## polar Pca2₁ Hf₀.₅Zr₀.₅O₂ with anion-site N at 3.12% and charge-compensating O vacancies at 1.56% of the O sites, (001) film at 0% biaxial strain, one quasi-random Hf16Zr16O61N2 cell, uniform polarization reversal with oxygen crossing the cation planes, through Pbcm
DFT (LDA) results
remark: not checked against measurements
ferroelectric switching barrier: 166.3 meV per formula unit
energy difference between the reversed and initial states at fixed dopant positions: 17.0 meV per formula unit
P_sp (half the switching charge along c): 67.1 μC cm⁻²